First-principles data

Calculations on beta-BiI (C2/m) with r²SCAN+D3(BJ) yield an average distance from I to its 2 nearest neighbors of 3.117 Å.

With GGA-PBEsol, we obtain for the CdHg2Te5Zn2 (010) surface (#44) (8.9 Å slab) a surface formation energy of 0.2 J m-2.

Calculations on the CGe3Si2Sn2 (010) surface (#8) (9.7 Å slab) with PET-MAD-S 1.6 (machine-learned potential) yield a surface formation energy of 0.6 J m-2.

With MACE-MPA-0 (machine-learned potential), we obtain for AlFeLa2O6 (#148) (remark: not the ground state) a bulk modulus K of 164 GPa.

With PBE+D3(BJ), we obtain for the 3C-AlN (110) surface (6.2 Å slab) an EA of 3.3 eV. Measurements on AlN (wurtzite, P63mc) find an electron affinity of 1.9 eV (298 K).

With rev-vdW-DF2, we obtain for Ge replacing Si (next to 2 Ni, 4 Pt and 5 Si) in NiPtSi2 (#6) (16.7% Ge substitution) a density of states within about 0.4 eV of the Fermi energy of 0.304 states/eV per atom.

Calculations on a neutral Hf vacancy (site 2 of 2) in Hf4ZrC5 (C2/m) (30-atom cell, from the pure elements) with r²SCAN+rVV10 (remark: doubtful: it includes the strain energy of another functional's geometry) yield a ΔEf of 10.0 eV.

Calculations on the N6Sc5Y (010) surface (#65) (13.6 Å slab) with GGA-PBEsol yield a workfunction of 3.9 eV.